{"formula": "a single Al adatom on Al(100)", "xc": "transition-state theory on PBEsol with r2SCAN+rVV10's prefactor", "remark": "the same calculation in r2SCAN+rVV10 missed its lab check on barriers", "hopping rate per path in the easiest direction at 25 °C [s⁻¹]": 460, "hopping rate per path in the easiest direction at 100 °C [s⁻¹]": 53000, "hopping rate per path in the easiest direction at 250 °C [s⁻¹]": 1.2e+07, "hopping rate per path in the easiest direction at 400 °C [s⁻¹]": 2.4e+08}
{"formula": "amorphous InGaO_x (In/Ga = 2/1)", "case": "O atom (neighbours Ga at 1.89 Å (which has 5 O), In at 2.11 Å (4 O), In at 2.23 Å (6 O); 2.55 Å from the defect) at an O vacancy (charge +1; the missing O was bonded to 4 In; nearest metals In at 2.1 Å, In at 2.1 Å, In at 2.4 Å, In at 2.4 Å and Ga at 3.8 Å)", "xc": "DFT (r2SCAN)", "remark": "not checked against measurements; a learned potential made the glass; it may ionize in a larger cell", "oxygen-17 isotropic hyperfine coupling (HFC) [MHz]": -61.6, "principal value of A(¹⁷O) with the smallest magnitude [MHz]": -51.3, "¹⁷O hyperfine tensor eigenvalue of second-largest magnitude [MHz]": -51.5, "largest-magnitude principal value of the ¹⁷O hyperfine tensor [MHz]": -82.0}
{"formula": "AlN (aluminum nitride)", "sg": "P63mc", "case": "ordered alloy formed by replacing 1 out of every 2 Al atoms with Y, B4 parent lattice, cell formula AlYN2, cell symmetry P3m1, total charge 0, complete (0001) planes of Y, [0001] tensile test under uniaxial stress conditions", "xc": "RPBE", "σ_true (tension, ε = 15%) [GPa]": 21.2, "σ_true (tension, ε = 17.5%) [GPa]": 21.7, "σ_true (tension, ε = 20%) [GPa]": 21.1}
{"formula": "Ni2Si", "sg": "Pnma", "case": "(111) surface, outer planes as cut: Ni/Ni/Ni/Ni at depths of 0.0/0.2/0.3/0.5 Å, axes: 5.0 × 3.7 × 7.0 Å", "experiment": "Ni2Si (Pnma): work function 4.94 eV", "xc": "r2SCAN+rVV10//rev-vdW-DF2", "remark": "not checked against measurements", "work function [eV]": 4.8}
{"formula": "wurtzite-type Zn0.67Mg0.33O containing Al at 8.33% of cation sites and charge-balancing cation vacancies at 4.17% of cation sites", "case": "zero external stress, random alloy modelled by one Zn26Mg16Al4O48 SQS", "xc": "r2SCAN+rVV10", "average effective coordination number of Zn": 3.9, "mean bond length around Zn [Å]": 1.966, "average effective coordination number of Mg": 3.9, "mean bond length around Mg [Å]": 1.961, "average effective coordination number of Al": 4.0, "mean bond length around Al [Å]": 1.788}
{"formula": "the reaction CH2* → CH* + H* on Al/Ni-terminated NiAl(110)", "xc": "rev-vdW-DF2", "r(C···H) of the scissile bond in the transition structure [Å]": 1.61, "imaginary frequency of the transition state (magnitude, rigid slab) [1/cm]": 778, "net Bader charge on the adsorbate in the activated complex [e]": -1.28, "ΔZPE‡ (forward) [eV]": -0.09}
{"formula": "the aqueous equilibrium [TeO(OH)5]⁻ + C6H6O2 ⇌ [TeO(C6H4O2)(OH)3]⁻ + 2 H2O", "case": "ligand, in any protonation state: catecholate", "xc": "DLPNO-CCSD(T)/CBS//B3LYP-D4 plus ωB97M-V/SMD solvation with no outer waters", "remark": "not checked against measurements, and ωB97M-V/SMD's mean absolute error on binding constants is 8.1 log units", "base-10 logarithm of the equilibrium constant at 25 °C": 6.5}
{"formula": "bare Cu(111) slab", "case": "HfCl4 adsorbed on a full inhibitor layer of pyrrole (bound by pyrrole → C4H4N* + ½ H2; 4.0 per nm²), lateral cell area: 1.48 nm²", "xc": "optB88-vdW//r2SCAN+rVV10", "remark": "not checked against measurements; the inhibitors move aside, over an unknown barrier", "energy change on adsorption of the intact molecule (negative if bound) [eV]": -1.12}
{"formula": "ZnInGaO4 (indium gallium zinc oxide)", "sg": "R3m", "case": "Mg-on-Ga substitution (Mg(Ga)), ordered host, defect charge -1, defect density 1E20/cm³, carrier scattering of phonons omitted, direction-averaged", "xc": "HSE06 (partly with r2SCAN force constants) + T-matrix and Boltzmann transport", "remark": "the same calculation in r2SCAN missed its lab check on dopants that give free carriers; the defect's scattering is probably a little low; the real, disordered material conducts heat much less well", "phonon thermal conductivity kph at room temperature for a Casimir length of 20 nm [W m-1 K-1]": 5.61, "phonon thermal conductivity kph at room temperature for a Casimir length of 100 nm [W m-1 K-1]": 10.2, "phonon thermal conductivity kph at room temperature for a Casimir length of 1000 nm [W m-1 K-1]": 17.4}
{"formula": "gaseous GeMe3(SiCl3)⁻", "case": "doublet, anion of: trimethyl(trichlorosilyl)germane", "xc": "ωB97X-D3(BJ)", "charge on the Ge atom from Hirshfeld population analysis (HPA) [e]": 0.24, "Hirshfeld partial charge on each Me ligand [e]": -0.15, "Hirshfeld charge on the trichlorosilyl ligand [e]": -0.80, "Hirshfeld atomic spin population of germanium": 0.04, "sum of Hirshfeld atomic spin populations within each CH3 ligand": 0.01, "Hirshfeld spin population on the trichlorosilyl ligand": 0.93}
{"formula": "fluorinated (0001) face of wurtzite-phase ZnO carrying 5.6 bridging fluorine atoms per square nanometer, after adsorbing 1.8 molecules of HF per square nanometer", "case": "removal of one surface atom as H2O(g), lateral cell area of 1.08 nm²", "xc": "RPBE//r2SCAN+rVV10", "remark": "not checked against measurements; a rebuilt layer, which a real surface needn't reach; an upper bound; the polar slab has an unscreened field", "energy of removal at the most favourable site found, using surface ligands where any are needed [eV]": 1.49}
{"formula": "In2O3 (Ia-3) with Hf on 3.12% of the In sites (9.5×10²⁰ cm⁻³)", "case": "periodic array of neutral dopants, site beside 6 O, at the undoped r2SCAN lattice, site symmetry 2, no spin-orbit coupling", "xc": "LAK on r2SCAN geometries", "remark": "not checked against measurements; another form is close in energy, and other methods may prefer it", "number of conduction-band electrons per donor": 1}
{"formula": "germanium–hydrogen bond hydrolysis in GeH3-H by liquid water", "case": "microsolvated by 3 additional waters, in pure water, direct adduct-free channel", "xc": "B3LYP-D4/C-PCM", "remark": "this method missed its lab check; ωB97M-V's barriers for Ge and SiGe are far above those from measured etch rates", "Gibbs free energy increase at 25 °C between the two points that define the ωB97M-V barrier [kJ mol⁻¹]": 188.7}
{"formula": "WOF2 on the (110) surface of tungsten", "xc": "rev-vdW-DF2", "remark": "this method missed its lab check", "ΔE_ads (negative for stable adsorption) [eV]": -4.64, "E_form using solid W and HF, H2O and H2 gases as references [eV]": -3.17}
{"formula": "wurtzite AlN with Zn on 4.17% of the cation sites and Hf on 4.17% of the cation sites", "case": "stress-free, one quasi-random Al44Zn2Hf2N48 cell", "xc": "r2SCAN+rVV10", "static k value perpendicular to the c-axis at fixed strain": 8.12, "static dielectric constant parallel to c at constant strain, ε∥^S": 9.84}
{"formula": "amorphous Al2O3 with 7.2 OH per nm²", "case": "reaction O-H* + Ru(EtCp)(NC4H4) → O-Ru(EtCp)* + pyrrole (Ru(EtCp)(NC4H4) = (ethylcyclopentadienyl)(pyrrolyl)ruthenium), 1.11 nm² cell", "xc": "ωB97M-V//r2SCAN+rVV10", "remark": "not checked against measurements; one patch of a glass that a learned potential made; the slab has a lower form", "final-state energy with products adsorbed, relative to reactants at infinite separation [eV]": -0.48, "overall reaction energy, separated reactants to separated products [eV]": -0.25, "energy required to desorb the gaseous product [eV]": 0.23}
{"formula": "α-cristobalite SiO2(101) at a single-silanol coverage of 4.9 groups/nm²", "case": "etch step (*O)3SiBr + H2O(g) → (*O)2SiBr(OH) + *OH (H2O breaking the Si-O back bond), periodic slab with a lateral area of 1.63 nm²", "xc": "HSE06-D3(BJ)//r2SCAN+rVV10 with a ωB97M-V cluster correction", "remark": "not checked against measurements", "reactant adsorption energy (negative if bound) [eV]": -0.60, "energy of reaction (infinitely separated reactants to product) [eV]": 1.07}
{"formula": "zinc-blende gallium antimonide", "case": "O interstitial migration, path: the lowest for long-range travel, charge 0", "xc": "DFT-PBEsol", "remark": "not checked against measurements", "lowest principal value of the elastic dipole difference, saddle point minus orientation-averaged ground state (positive = expansive) [eV]": -1.6, "middle eigenvalue of ΔP = P_saddle − ⟨P_ground state⟩, with ⟨ ⟩ the average over orientations (positive for lattice expansion) [eV]": 0.8, "highest principal value of the activation elastic dipole tensor (saddle point minus orientation-averaged ground state, positive for expansion) [eV]": 1.8}
{"formula": "gas-phase dissociative ionization e⁻ + Ir(CO)(CNMe) → Ir(CO) + CNMe⁺ + 2 e⁻", "case": "CNMe: methyl isocyanide", "xc": "ωB97M-V//ωB97X-D3(BJ)", "remark": "not checked against measurements", "thermodynamic threshold (T = 0 K) [eV]": 13.70}
{"formula": "Ge-doped polar orthorhombic Hf0.5Zr0.5O2 (Pca2₁) with Ge on 6.25% of cation sites", "case": "ε = +2% (biaxial), (111) film, Hf15Zr15Ge2O64 SQS supercell, uniform P reversal, oxygen moving across the cation planes via a Pbcm structure", "xc": "r2SCAN+rVV10", "remark": "not checked against measurements", "polarization reversal barrier [meV per formula unit]": 195.1, "energy of the switched state referenced to the as-built state, dopants staying on the same sites [meV per formula unit]": 6.9, "switched charge density along c divided by two (Ps) [μC cm⁻²]": 83.0, "spontaneous polarization along the film normal [μC cm⁻²]": 47.4}
{"formula": "amorphous GaZnO_x (Ga/Zn = 1/2)", "case": "O atom (neighbours Ga at 1.87 Å (which has 4 O), Zn at 1.95 Å (4 O), Zn at 2.01 Å (4 O), Zn at 2.05 Å (4 O)), pristine structure from quench run 1", "xc": "r2SCAN ΔSCF", "remark": "not checked against measurements; a learned potential made the glass", "O 1s binding energy relative to the average for oxygen in the defect-free film [eV]": 0.46}
{"formula": "amorphous Ga2O3", "case": "O atom (bonded to 3 Ga; 3.65 Å from the defect) at an O vacancy (charge 0; the missing O was bonded to 3 Ga; nearest metals Ga at 1.3 Å, Ga at 1.7 Å, Ga at 3.0 Å, Ga at 3.2 Å and Ga at 3.3 Å)", "xc": "DFT (r2SCAN)", "remark": "such values missed their lab check; a learned potential made the glass; includes a lasting rearrangement of the glass", "oxygen-17 quadrupolar coupling C_Q [MHz]": 5.95, "asymmetry parameter η of the electric field gradient tensor": 0.10}
{"formula": "otherwise bare β2(2×4)-reconstructed GaAs(001) surface", "case": "reaction Cl* + H* → HCl(g) (recombinative desorption) at a threefold atom at the trench's edge and the dimer atom that it bears (Ga-Cl and As-H), 2.55 nm² slab cell", "xc": "ωB97M-V//r2SCAN+rVV10", "remark": "not checked against measurements", "net reaction energy to the desorbed, separated products [eV]": 1.49, "reaction energy ΔE before by-product desorption, products adsorbed [eV]": 1.14, "energy of desorption of the gaseous product [eV]": 0.35}
{"formula": "2H-molybdenum disulphide", "sg": "P63/mmc", "case": "H interstitial complexed with a H interstitial (H(i)–H(i)), 2H polytype, experimental lattice constants, charge state 0", "xc": "DFT (r2SCAN)", "mean Bader charge per atom for 3 S atoms lying 2.4 Å from the defect center [e]": -0.62, "mean Bader charge per atom for 3 S atoms lying 2.5 Å from the defect center [e]": -0.62, "mean Bader charge per atom for 6 Mo atoms lying 3.6 Å from the defect center [e]": 1.24, "mean Bader charge per atom for 2 S atoms lying 4.0 Å from the defect center [e]": -0.62, "mean Bader charge per atom for 6 Mo atoms lying 4.8 Å from the defect center [e]": 1.24}
{"formula": "ZrB2 (zirconium diboride)", "sg": "P6/mmm", "case": "AlB2-type crystal, [1-100] shear loading on (0001), cell otherwise free to relax", "xc": "RPBE", "remark": "past the first instability in r2SCAN", "true shear stress τ at γ = 24.5% [GPa]": 38.9, "true shear stress τ at γ = 28% [GPa]": 39.2, "true shear stress τ at γ = 31.5% [GPa]": 38.0}
{"formula": "the reaction Al(acac)I* → Al(acac)* + I* on Al/Rh-terminated RhAl(110)", "case": "acac: acetylacetonate", "xc": "optB88-vdW//rev-vdW-DF2", "remark": "the same calculation in rev-vdW-DF2 missed its lab check; a pose with a barely broken bond is lower; an earlier saddle may be higher; the top lies below the separated reactants or products", "ETS − EIS, with the adsorbed reactant as initial state [eV]": -0.05}
{"formula": "amorphous InGaO_x (In/Ga = 1/5)", "case": "In atom (bonded to 5 O at 2.08 to 2.26 Å), pristine structure from quench run 2", "xc": "LAK on r2SCAN geometries", "remark": "such values missed their lab check, which had only other elements; a learned potential made the glass", "nuclear quadrupole interaction constant C_Q(¹¹⁵In) [MHz]": 235}
{"formula": "amorphous HfF4", "case": "reaction Hf(CH3)3* + F* + Al(CH3)3(g) → Hf(CH3)4* + AlF(CH3)2(g) at a top Hf atom (originally bonded to 6 F), lateral cell area of 1.39 nm²", "xc": "ωB97M-V//r2SCAN+rVV10", "remark": "not checked against measurements; one site of one small amorphous model", "reaction energy for uptake of the ligand [eV]": 1.03}
{"formula": "cubic diamond (carbon)", "case": "H interstitial (H(i)), neutral charge state with 1 unpaired electron", "xc": "HSE06 (partly with r2SCAN force constants) + T-matrix and Boltzmann transport", "remark": "the same calculation in r2SCAN missed its lab check; leaves out scattering by the defect's spin or reorientation; from a small supercell, whose images affect the defect strongly", "kL (300 K, defect conc. 1e17 cm⁻³) [W m-1 K-1]": 2610, "lattice thermal conductivity at room temperature for a defect concentration of 1 × 10¹⁸ cm⁻³ [W m-1 K-1]": 2560, "phonon contribution to the thermal conductivity at room temperature with 1 × 10¹⁹ defects per cm³ [W m-1 K-1]": 2230, "lattice contribution to the thermal conductivity at room temperature with 1 × 10²⁰ defects per cm³ [W m-1 K-1]": 1350, "phonon heat conductivity for 1 × 10²¹ defects per cubic centimeter at room temperature [W m-1 K-1]": 618}
{"formula": "Al(C2H5)Br* → AlBr* + C2H5* on Al-terminated Al3Ta(110)", "xc": "optB88-vdW//rev-vdW-DF2", "remark": "the same calculation in rev-vdW-DF2 missed its lab check; the saddle has no imaginary mode on a rigid slab", "ETS − EIS, with the adsorbed reactant as initial state [eV]": 0.83}
{"formula": "gas-phase dissociative electron attachment e⁻ + GeMe3(NHMe) → GeMe2(NHMe) + CH3⁻", "xc": "PBE0-D3(BJ)//ωB97X-D3(BJ)", "remark": "not checked against measurements", "thermodynamic threshold (T = 0 K) [eV]": 3.27}
{"formula": "non-crystalline Si3N4 with 4.3 surface NH2 and 4.3 surface NH per square nanometer", "case": "reaction [C2F3O2]* + Ru(tmm)(CO)3 → [C2F3O2]Ru(tmm)(CO)2* + CO (Ru(tmm)(CO)3 = tricarbonyl(trimethylenemethane)ruthenium) at a full inhibitor layer of CF3COOH (bound by CF3COOH + NH2* → C2O2F3* + NH3; 3.4 per nm²), less one molecule per cell,, lateral cell area: 1.16 nm²", "xc": "rev-vdW-DF2//r2SCAN+rVV10", "remark": "not checked against measurements; its edge-sharing tetrahedra may be unusually reactive; one patch of a glass that a learned potential made; the slab has a lower form", "final-state energy with products adsorbed, relative to reactants at infinite separation [eV]": 1.08}